Computed values

We ran HSE06 on r²SCAN+rVV10 geometries on a free-standing (110) film of 6 cation layers cut from tetragonal (P42/nmc) ZrO2 (indexed on a 3.6 × 3.6 × 5.2 Å cell, with 1 HCl taken up on each face per 26 Å² cell) (remark: not checked against measurements; the bare film is only metastable; it may have no barrier to the lower form; only metastable) and found that its adsorption energy per HCl relative to the bare film (negative if favorable) is -1.613 eV.

When gaseous NiBr (name: nickel monobromide) is calculated with G0W0@ωB97X-D3(BJ)//ωB97X-D3(BJ) (remark: not checked against measurements), the EB of occupied level 7 (numbered from the HOMO, degenerate levels grouped) is 11.1 eV, the EB of occupied level 8 (numbered from the HOMO, degenerate levels grouped) is 11.3 eV, the EB of occupied level 9 (numbered from the HOMO, degenerate levels grouped) is 11.3 eV, the EB of occupied level 10 (numbered from the HOMO, degenerate levels grouped) is 11.7 eV, the EB of occupied level 11 (numbered from the HOMO, degenerate levels grouped) is 11.7 eV and the EB of occupied level 12 (numbered from the HOMO, degenerate levels grouped) is 12.5 eV.

We ran BEEF-vdW on rescaled rev-vdW-DF2 geometries on out-diffusion of oxygen at the (111) face of rhodium (the most weakly bound atom of an adsorbed layer of 14.2 O atoms/nm² (8 per cell), with the others left on the surface, from its most stable site 2.15 to 4.3 Å deep to that up to 2.15 Å deep) (remark: not checked against measurements) and found that its overall energy barrier without zero-point correction is 1.14 eV.

When an O atom (bonded to 2 In and 2 Zn; 3.87 Å from the defect) at two interstitial H from a split H2 (charge 0; as one H on metal and a hydroxyl; the metals nearest to either H are Zn at 1.7 Å, In at 2.1 Å, Zn at 2.5 Å, Zn at 2.5 Å and In at 2.7 Å) in a-InGaZnO4 (cooling rate 270 K/ps) is calculated with r²SCAN (remark: such values missed their lab check; a learned potential made the glass), the ¹⁷O quadrupolar coupling constant C_Q is 3.34 MHz and the asymmetry ηQ of the quadrupole coupling tensor is 0.32.

When the recoil ejection of H from the surface of clean Si(100)-p(2×2) buckled-dimer surface after addition of 6.8 H atoms per nm² (kick along the outward normal to the H atom, which has 1 H-Si bond to the surface and is outermost, 1.18 nm² cell at 0 K, one trajectory after a recoil of 3.707 eV) is calculated with r²SCAN molecular dynamics, the ΔPE at 2.13 fs is 1.09 eV, the ΔPE at 4.92 fs is 2.45 eV, the ΔPE at 9.08 fs is 3.10 eV and the ΔPE at 15 fs is 3.37 eV.

When one Xe atom in amorphous SiO2 of ordinary density, built by bond switching (at one cell's bottleneck, in a ring of 8 Si and 8 O atoms, centred 2.06 Å from the nearest atom of the undisturbed glass, closest contact Xe to O 2.81 Å) is calculated with r²SCAN+rVV10 (remark: the glass is a bond-switching model), the site-to-site jump distance across the barrier is 6.2 angstrom, the max net atomic shift over the hop (glass atoms only) is 0.2 angstrom, the Em of that single hop from its higher-energy site (coarser settings) is 2.54 eV and the activation energy for that single hop out of the deeper well (coarser computational settings) is 2.61 eV.

We ran r²SCAN ΔSCF on the Ge_Si–N_C pair in 4H-SiC (space group #186) (4H polytype, charge +1, on the Si site with 4 C at 1.89 to 1.90 Å and the C site with 4 Si at 1.88 to 1.90 Å, atom: N with 3 Si at 1.88 to 1.89 Å and 1 Ge at 2.03 Å, part of the defect) (remark: such values missed their lab check) and found that its N 1s core-level binding energy shift relative to substitutional N on the C site in charge state +1 is -0.14 eV, its initial-state N 1s binding-energy shift with respect to the N_C defect with charge +1 is -0.05 eV and its final-state screening term in ΔEB(N 1s) relative to N_C(q = +1) is -0.09 eV.

When the dissociation of adsorbed cyclo[CH(SiCl2)CHCHCHCH] into adsorbed cyclo[CH(SiCl)CHCHCHCH] and adsorbed Cl on the Si-terminated (210) surface of HfSi (cell axes ordered b < c < a) is calculated with harmonic transition-state theory on r²SCAN+rVV10//rev-vdW-DF2 (remark: the same calculation in rev-vdW-DF2 missed its lab check on barriers), the log10(kf/s⁻¹) at 200 °C is 11.9, the log10(kf/s⁻¹) at 300 °C is 12.1, the log10(kf/s⁻¹) at 400 °C is 12.2 and the log10 of the site-normalized backward rate constant in s⁻¹ at unit coverages, 300 °C is 7.6.

We ran rev-vdW-DF2 on interstitial N in the Ru(10-10) subsurface (the most weakly bound atom of an adsorbed layer of 10.1 N atoms/nm² (7 per cell), with the others left on the surface, most stable site 2.15 to 4.3 Å deep) (remark: this method missed its lab check on pure metals; reference state: metastable, as a structure with two adatoms bonded lies lower) and found that its energy relative to adsorbed N is 1.54 eV.

When a Zn atom (bonded to 4 O at 1.91 to 2.06 Å) (the lower in coupling of 2 such) in a-InZnO (In:Zn = 2:1) (defect-free, quenched sample 5) is calculated with LAK on r²SCAN geometries (remark: such values missed their lab check; a learned potential made the glass), the ⁶⁷Zn C_Q is -22.6 MHz.

When a surface O atom (bonded to 2 Hf, and to Hf of the adsorbate; 0.8 Å below the adsorbate-free surface's top heavy atom) beside reacted Hf(NEtMe)4 (turned into C12H33HfN4 (with H from the slab, on O)) on amorphous HfO2 with 6.7 OH per nm² (coverage 0.42 per nm²) is calculated with r²SCAN+rVV10 (remark: one small patch, and a learned potential made the glass; other products may be lower), the shortest O–Hf bond length is 2.05 angstrom, the O-Hf bond length (max) is 2.17 angstrom and the bond length between surface O and adsorbate Hf is 2.14 angstrom.

We ran optB88-vdW//rev-vdW-DF2 on the reaction Al(N(CH3)2)(acac)* → Al(acac)* + N(CH3)2* on Al-terminated Ni2Al3(10-11) (acac: acetylacetonate) (remark: this method puts whole depositions too far uphill) and found that its energy of reaction with all species adsorbed separately is 0.00 eV.

We ran GGA-PBEsol on a single W adatom at an A step (with a square microfacet) of Pd(111) (remark: the same calculation in r2SCAN+rVV10 missed its lab check on barriers; the adatom is metastable, as it's lower once it enters or rearranges the surface) and found that its step-edge diffusion barrier (hopping along the step's foot) is 0.984 eV.

When a Ga atom (bonded to 5 O; 3.21 Å from the defect) at an O vacancy holding one H (charge -1; as H on metal; the missing O was bonded to 2 In and 2 Ga; nearest metals Ga at 1.6 Å, Ga at 1.7 Å, In at 2.5 Å, In at 2.9 Å and In at 3.5 Å) in amorphous indium gallium zinc oxide with an atomic ratio of In:Ga:Zn = 3:2:1 is calculated with HSE06 on r²SCAN geometries (remark: such values missed their lab check; a learned potential made the glass; metals trap two of the electrons, and in HSE06 such forms are almost never as stable as charge +1; includes a lasting rearrangement of the glass), the gallium-71 quadrupolar coupling C_Q is 6.2 MHz.

We ran RPBE + transition-state theory with a kT/h prefactor on a regular Si-O bond near the interface of SiO2 on Si0.75Ge0.25(001) strained to Si (0.6 Å into the Si0.75Ge0.25 from interface 1, total charge 0, reaction: Si-O + HF → Si-F + H-O) (remark: one path at one site in one model; not checked against measurements) and found that its log10 of the ZPE-corrected forward rate constant in s⁻¹ at 125 °C is 1.3, its log10 of the ZPE-corrected forward rate constant in s⁻¹ at 400 °C is 6.3, its log10 of the ZPE-corrected reverse rate constant in s⁻¹ at 125 °C is 10.3 and its log10 of the ZPE-corrected reverse rate constant in s⁻¹ at 400 °C is 11.6.

We ran HSE06 on r²SCAN geometries on an O atom (bonded to 3 In and 1 Zn; 3.06 Å from the defect) at interstitial H (charge +1; as a hydroxyl; nearest metals In at 2.8 Å, In at 2.9 Å, In at 2.9 Å, In at 3.0 Å and In at 3.0 Å) in amorphous indium gallium zinc oxide with an atomic ratio of In:Ga:Zn = 10:1:1 (remark: such values missed their lab check; a learned potential made the glass; includes a lasting rearrangement of the glass; the sign means little, as η is near 1) and found that its ¹⁷O quadrupolar coupling constant C_Q is -3.01 MHz.

When Mg on In's site next to Ti on In's site in bixbyite In2O3 (space group Ia-3) (charge 0, on the In site with 6 O at 2.18 Å and the In site with 6 O at 2.13 to 2.23 Å, atom: Mg with 6 O at 2.10 to 2.35 Å, part of the defect) is calculated with r²SCAN, the Mg Bader charge q (ground state) is 1.70 e.

When the gas-phase protolysis TaH3Cp2 + HI → TaH2Cp2I + H2 is calculated with ωB97M-V//ωB97X-D3(BJ), the Eckart tunneling correction factor for the highest transition state at 100 °C is 1.2, the Eckart tunneling correction factor for the highest transition state at 200 °C is 1.1, the Eckart tunneling correction factor for the highest transition state at 300 °C is 1.1 and the Eckart tunneling correction factor for the highest transition state at 400 °C is 1.

We ran r²SCAN+rVV10 on the reaction O-AlMeCl* + H2O2 → O-AlCl(OMe)* + H2O (oxidant's insertion; following O-H* + AlMe2Cl → O-AlMeCl* + CH4; the grafted Al is bonded to one O and two OH of the surface) on hydroxylated α-Al2O3(0001) surface bearing 15.3 bridging OH per nm² (1.37 nm² cell) and found that its reaction-induced change in the cell's outward surface dipole, with any gaseous byproduct removed, relative to the surface before the step is 0.15 e Å.

When the recoil ejection of Cl from the surface of monolayer of MoS2 with S replaced by Cl at 1.4 per nm² (kick along the outward normal to the Cl atom, which has 3 Cl-Mo bonds to the surface and is outermost, 1.40 nm² cell at 0 K) is calculated with r²SCAN molecular dynamics (remark: not checked against measurements; the fragment may still share charge with the slab where its flight was stopped), the estimated outward kinetic energy of the ejected Cl atom after a recoil of 3.066 eV is 0.04 eV.

We ran HSE on a Zr atom (bonded to 6 O at 1.98 to 2.30 Å; 2.4 Å from the defect's centre; 3.2 Å into the amorphous Hf0.5Zr0.5O2 from the SiO2/Hf0.5Zr0.5O2 interface nearest the channel's lower face) at an O vacancy (charge +2; 0.9 Å into the amorphous Hf0.5Zr0.5O2 from the SiO2/Hf0.5Zr0.5O2 interface nearest the channel's lower face) in a stack of Hf0.5Zr0.5O2/SiO2 on Si(001) (remark: one small model of the interface; includes a wider rearrangement of the stack; atoms move off their sites) and found that its ground-state IAO charge of Zr is 1.62 e.

We ran r²SCAN+rVV10 on one Br atom on free-standing graphene with a divacancy rebuilt as three pentagons and three heptagons (at the transition state for passing through) (remark: bonds of the sheet break open) and found that its highest harmonic normal-mode frequency of the guest with all host atoms fixed is 411 cm-1, its 2nd highest harmonic vibrational frequency of the guest (sheet fixed) is 333 cm-1 and its harmonic vibrational frequency of the guest, 3rd highest, sheet atoms fixed, negative = imaginary is -119 cm-1.

When O_N at a two-Si-backed N dangling-bond site near the interface of Si3N4 with the polar faces of GaN (2.5 Å into the amorphous Si3N4 from interface 2, the N face, (000-1), of GaN against Si3N4) is calculated with HISS (remark: one site in one model; shallow levels aren't counted; its depth differs with its charge), the equilibrium charge state with EF = E_VBM of GaN is 2 e and the stable defect charge state at EF = EC of GaN is 0.00 e.

When a Ga atom (bonded to 4 O; to 5 O without the defect; 3.90 Å from the defect) at interstitial H (charge -1; as a hydroxyl; nearest metals Zn at 2.2 Å, Ga at 2.6 Å, Ga at 2.7 Å, Ga at 2.8 Å and Ga at 2.9 Å) in a-GaZnO (Ga:Zn = 5:1) is calculated with r²SCAN (remark: not checked against measurements; a learned potential made the glass; metals trap two of the electrons; includes a lasting rearrangement of the glass; without the cell's charged background, about 0.2 eV higher per unit of positive charge; with the core hole its sign may differ), the initial-state Ga 1s core-level binding energy shift relative to the Ga average in the defect-free film is -0.44 eV and the initial-state contribution to the Ga 1s binding energy shift, referenced to the same atom with no defect present is -0.39 eV.